TASK on r2SCAN geometries gives CdTe (F-43m) with Cl on 1.56% of the Te sites (2.3×10²⁰ cm⁻³) (periodic array of neutral dopants, at the undoped r2SCAN+rVV10 lattice, no spin-orbit coupling) (remark: not checked against measurements) an EF − EC (rigid-band approximation, undoped host at the same electron concentration) of 0.662 eV and a DOS at the Fermi level in the rigid-band approximation (undoped host, same electron density) of 7.6e+20 per eV per cm³. DFT-r2SCAN predicts that Pt diffusion by exchange with a vacancy in AlIr in Pm-3m (Al-site substitutional–vacancy pair, vacancy also on the Al site) (remark: this method missed its lab check; the ideal crystal is unstable in this method; may not be converged with the cell's size; an upper bound) has an Ea for diffusion at constant cv of 2.90 eV. DFT-r2SCAN gives an O atom (bonded to 4 Zn; 3.11 Å from the defect) at an O vacancy with one H 3.4 Å away (charge -1; as H on metal; the missing O was bonded to 1 Ga and 2 Zn; the metals nearest to the vacant site are Zn at 1.6 Å, Zn at 1.7 Å, Zn at 2.1 Å, Zn at 2.2 Å and Zn at 3.3 Å) in amorphous In-Ga-Zn oxide (In:Ga:Zn = 1:1:4) (remark: not checked against measurements; a learned potential made the glass; it may ionize in a larger cell; metals trap two of the electrons, and in HSE06 such forms are almost never as stable as charge +1; includes a lasting rearrangement of the glass; without the cell's charged background, about 0.2 eV higher per unit of positive charge; with the core hole its sign may differ) an initial-state chemical shift of the O 1s binding energy from its mean in the defect-free film of 0.27 eV and a ΔEB(O 1s, initial state) with respect to the same site in the defect-free cell of -0.14 eV. r2SCAN+rVV10 predicts that the band of the rock of NH2 bonded to Hf and Si (mixed with the Si-N stretch of NH2 bonded to Hf and Si; one mode per cell) at the reacting site before the step N-HfCl(NH2)2* + NH3 → N-Hf(NH2)3* + HCl (earlier: HfCl4 binds at N-H and loses Cl as HCl, then NH3 replaces the grafted group's Cl with NH2, releasing HCl (twice)) on (0001)-oriented β-Si3N4 with 6.0 NH2 and 6.0 NH surface species per nm² (1.5 nm² surface cell) (remark: less sure, as it couples to atoms that were held) has a fraction of the band's vibrational character from the assigned motion of 24 %. PBEsol on rescaled r2SCAN geometries gives F bound to the Ti vacancy in TiRu in Pm-3m (remark: not checked against measurements) a base-10 logarithm of the number of vacancies per host atom needed to bind half of the fluorine atoms at 100 °C of -33.0, a base-10 logarithm of the number of vacancies per host atom needed to bind half of the fluorine atoms at 400 °C of -18.6 and a base-10 logarithm of the number of vacancies per host atom needed to bind half of the fluorine atoms at 800 °C of -12.0. B3LYP-D4/C-PCM with 12 explicit outer waters gives aqueous [Cu(C6H18N4)]⁺ (roughly tetrahedral, singlet, ligand bound by 4 amine N; ligand, in any protonation state: triethylenetetramine) a ⟨r(Cu–N_amine)⟩ of 2.151 Å, a H-bond count with outer waters (solute as donor) of 1 and a number of H-bonds accepted from outer-shell waters of 0.00. harmonic transition-state theory on RPBE//rev-vdW-DF2 predicts that the reaction Ru(C2H5)Cp(CO)* → Ru(C2H5)(CO)* + (Cp)* on Ru(10-11) (remark: a bond is so stretched that an adsorbate may be little more than its pieces; only an estimate, as no saddle converged) has a log10 of the forward rate coefficient in s⁻¹ at 200 °C of 11.1, a log10 of the forward rate coefficient in s⁻¹ at 300 °C of 11.3 and a log10 of the forward rate coefficient in s⁻¹ at 400 °C of 11.5. HSE06 on r2SCAN geometries predicts that an O atom (bonded to 1 Ga and 2 Zn; 3.79 Å from the defect) at interstitial H (charge -1; as a hydroxyl; nearest metals Zn at 2.4 Å, Zn at 2.4 Å, Zn at 2.5 Å, Zn at 2.6 Å and Ga at 2.7 Å) in amorphous oxide of Ga and Zn in the atomic ratio 1:1 (remark: such values missed their lab check; a learned potential made the glass; metals trap two of the electrons; includes a lasting rearrangement of the glass) has an electric quadrupole coupling constant C_Q of the O-17 nucleus of 5.52 MHz. DFT-r2SCAN gives Fe migration by the vacancy mechanism in Os in P63/mmc (on Os's site, paired with a vacancy of Os) a QTAIM (Bader) net atomic charge of Fe at the saddle point of 0.53 e, a local magnetic moment on Fe in the transition state of 2.45 Bohr magnetons, a defect relaxation volume in the saddle-point configuration of -3.5 Å3 and a shortest Fe-Os interatomic distance at the saddle point of 2.41 Å. r2SCAN with semicore states gives an O atom (bonded to 2 In and 1 Ga at 1.87 to 2.09 Å) in amorphous In-Ga-Zn-O (In:Ga:Zn = 2:1:2) (undefected host, quenched structure no. 7) (remark: such values missed their lab check; a learned potential made the glass) an electric quadrupole coupling constant C_Q of the O-17 nucleus of 5.05 MHz. rev-vdW-DF2 gives IrH(CO)4 adsorbed on Ir(111) already carrying 7.8 O adatoms per square nanometre (supercell area of 1.03 nm²) (remark: the layer rearranges into a higher form than its reference, and a lower one may exist; an adsorbed state may be short-lived) a shortest Ir(adsorbate)–Ir(surface) bond length of 2.71 Å, a nearest surface Ir distance from adsorbate C of 1.95 Å, a nearest surface Ir distance from adsorbate H of 1.70 Å, a longest intra-adsorbate Ir-C bond length of 2.24 Å, a longest intra-adsorbate C-O bond length of 1.18 Å and a d(Ir–H) in the adsorbate of 1.88 Å. DD-PBE0 on HSE06 geometries gives Au substituting for Al in corundum (Al2O3) (charge +1, spin 1/2, about C1 symmetry, nucleus: Al with 6 O at 1.82 to 2.02 Å, 2.86 Å from the atom with the most spin) an e²qQ/h of ²⁷Al of -2.50 MHz and a Voronoi spin population of the atom of -0.003 electrons. DFT-r2SCAN gives an ordered alloy with Fe on 1 of 8 Ti sites in TiN in Fm-3m (neutral Ti7FeN8 cell of symmetry Fm-3m, in tension along [100], other stresses relaxed) a true tensile stress σ at ε = 1% of 4.72 GPa, a true tensile stress σ at ε = 2.5% of 10.9 GPa, a true tensile stress σ at ε = 5% of 19.1 GPa, a true tensile stress σ at ε = 7.5% of 25.1 GPa, a true tensile stress σ at ε = 10% of 29.1 GPa and a true tensile stress σ at ε = 12.5% of 31.4 GPa. binary-encounter-Bethe (BEB) theory on G0W0 levels//ωB97X-D3(BJ) predicts that gaseous Hdmap (name: 1-dimethylamino-2-propanol) (remark: not checked against measurements) has a σ_ion (total, electron impact, 70 eV) of 18.6 Å², a σ_ion (total, electron impact, 100 eV) of 18.3 Å², a σ_ion (total, electron impact, 200 eV) of 14.7 Å², a σ_ion (total, electron impact, 500 eV) of 8.72 Å² and a σ_ion (total, electron impact, 1000 eV) of 5.30 Å². DLPNO-CCSD(T)/CBS//B3LYP-D4 plus ωB97M-V/SMD solvation predicts that the OH⁻ etching of the Si-H bond of the Si(CH3)3-H cluster (model for H-rich SiC or SiCO) in water (1 M etchant, 3 more waters treated explicitly, associative channel) (remark: this method missed its lab check) has a Gibbs free energy of the reactant complex relative to the separated reactants at 25 °C of 33.2 kJ/mol, a first transition-state free energy referenced to the reactants at infinite separation (silicon–oxygen bond formation, 25 °C) of 83.5 kJ/mol, a Gibbs free energy at 25 °C of adduct intermediate Int1 referenced to the infinitely separated reactants of 71.6 kJ/mol, a free energy of the second transition state (Si–H bond breaking) relative to the isolated reactants at 25 °C of 85.4 kJ/mol, a Gibbs free energy of the second intermediate (bond cleaved, new group on the central atom) relative to the separated reactants at 25 °C of 38.6 kJ/mol and a Gibbs free energy of the product complex relative to the separated reactants at 25 °C of -74.0 kJ/mol. DFT-r2SCAN gives Be and Hf co-doped wurtzite GaN (8.33% and 8.33% of cation sites, respectively) (single-domain, fully relaxed Ga40Be4Hf4N48 supercell, one special quasi-random structure) (remark: the same calculation in r2SCAN+rVV10 missed its lab check) a piezoelectric coefficient d33 of 3.6 pm/V, a piezoelectric coefficient d31 of -1.7 pm/V, a piezoelectric coefficient d15 of -2.6 pm/V and a d33,f of a substrate-clamped film along the c axis of 2.60 pm/V. LAK on r2SCAN geometries predicts that an O atom (bonded to 1 In and 2 Zn at 1.87 to 2.05 Å) in amorphous oxide of In and Zn in the atomic ratio 2:1 (undefected host, quenched structure no. 6) (remark: such values missed their lab check; a learned potential made the glass) has an electric quadrupole coupling constant C_Q of the O-17 nucleus of -4.28 MHz. r2SCAN on r2SCAN+rVV10 geometries predicts that a slab model of the orthorhombic Pca21 ZrO2 (001) surface (free-standing, 6 cation layers) (polar c axis, 1×2 supercell, 2 OH⁻ adsorbed on the positive surface and as many H⁺ on the negative, 2 Sc substituting for Zr and 1 O vacancy, all per 53 Å² cell, dopants in the central layers) (remark: not checked against measurements; the doped film is only metastable; includes a lasting rearrangement of the host; includes a rearrangement of a face; sensitive to the arrangement of H; its sign can depend on which middle layer the dopants took) has a vacuum-level offset of the doped film minus that of the undoped film (positively polarized surface relative to negatively polarized surface) of -1.37 eV. DFT-HSE06 gives Al substituting for Si next to Hf substituting for Si in α-quartz SiO2 (charge 0, spin 1/2, about C1 symmetry, nucleus: Si with 4 O at 1.60 to 1.62 Å, 3.48 Å from the atom with the most spin) (remark: HSE06, which gave the structure, may spread the hole too far) a Voronoi spin population of the atom of -0.001 electrons, a s-orbital spin population in the atom's PAW sphere of -0.002 electrons, a p-orbital spin population in the atom's PAW sphere of -0.002 electrons and a d-orbital spin population in the atom's PAW sphere of 0.002 electrons. DD-PBE0 on HSE06 geometries gives Sc substituting for Hf next to Ta substituting for Hf in o-HfO2 in Pca21 (charge +1, spin 1/2, about C1 symmetry, nucleus: O with 1 Sc at 2.15 Å and 2 Hf at 2.24 Å, with the most spin) (remark: the electron may be partly the host's own) a Fermi contact hyperfine coupling a_iso of ¹⁷O of -44.0 MHz, an anisotropic part b of the ¹⁷O hyperfine interaction (A∥ = a_iso + 2b) of -120 MHz, a CQ(¹⁷O) of -13.4 MHz and a Voronoi spin population of the atom of 0.793 electrons. r2SCAN ΔSCF gives Au substituting for Mg in MgO in Fm-3m (charge +3, atom: Mg with 6 O at 2.03 to 2.17 Å, 3.1 Å from the defect) (remark: such values missed their lab check, which had only other elements; the frozen core may make Mg's shifts 10 to 20% too large) a change in magnesium 2p binding energy from its perfect-crystal value of 1.20 eV, a Mg 2p BE shift due to initial-state effects, relative to the perfect lattice of 1.24 eV and a final-state contribution to the Mg 2p core-level shift relative to the perfect crystal of -0.04 eV. HISS predicts that F on N's site next to Ge on Ga's site in wurtzite GaN in P63mc (net spin 0 μB at charge +3 and 1 μB at charge +2) (remark: one charge is never the lowest (negative U); the pair isn't bound at some charges; one vibration describes it poorly; the carrier changes its orbital on the way; from an extrapolated curve; such barriers missed their lab check, and real ones can be far lower) has a height of the crossing point above the initial-state minimum in the configuration coordinate diagram, electron capture at q = +3 of 0.00 eV, an Eb (Marcus), electron capture, q = +3 of 0.01 eV and a Marcus hole-capture barrier, q = +2 of 0.00 eV. rev-vdW-DF2 gives an ordered monolayer of the phosphonic acid C6H2F5O3P (R-PO(OH)2 → RPO3H* + ½ H2, R = pentafluorophenyl) on clean NiAl(110) surface (coverage 2.89 molecules nm⁻², 1 per surface cell) (remark: this kind of calculation missed its lab check; such tilts were far too large) an angle between the chain axis and the surface normal of 45 °. HSE06 on r2SCAN geometries gives a Ga atom (bonded to 5 O; 3.59 Å from the defect) at interstitial H (charge +1; as a hydroxyl; nearest metals Zn at 2.3 Å, In at 2.4 Å, In at 2.6 Å, In at 2.7 Å and In at 3.5 Å) in amorphous In-Ga-Zn-O (In:Ga:Zn = 3:2:1) (remark: such values missed their lab check; a learned potential made the glass; the sign means little, as η is near 1) a ⁷¹Ga C_Q of 6.1 MHz.